| compound | case | functional | remark | ¹⁷O quadrupole coupling constant (C_Q) [MHz] |
|---|---|---|---|---|
| amorphous form of InGaZnO4 | O atom (bonded to 2 In and 1 Ga; 3.55 Å from the defect) at an O vacancy holding one H (charge -1; as H on metal; the missing O was bonded to 2 In and 2 Zn; nearest metals In at 2.0 Å, Zn at 2.0 Å, In at 2.5 Å, Zn at 2.8 Å and Ga at 3.6 Å) | LAK on r2SCAN geometries | such values missed their lab check; a learned potential made the glass; it may ionize in a larger cell; metals trap two of the electrons, and in HSE06 such forms are almost never as stable as charge +1 | 3.80 |